amorphous SiO2 with 4.1 F per nm², etch step (*O)SiF3 + CF3(g) → *OCF3 + SiF3(g) (CF3• breaking the last Si-O back bond, from the O side; once the site has reacted with 1 HF), at a site where one Si atom starts bonded to F at 1.56, F at 1.56, F at 1.57, O at 1.60 Å, 1.45 nm² cell; ωB97M-V//r²SCAN+rVV10 with a CCSD(T) cluster correction (remark: this method missed its lab check on barriers; one patch of a glass that a learned potential made; one site of one small amorphous model; semilocal DFT tends to lower or remove radicals' barriers; the surface is metastable, as it has a lower form); activation barrier (from the adsorbed state) 2.82 eV; transition-state energy (relative to the separated reactants) 2.65 eV; reverse barrier (from the adsorbed products) 0.86 eV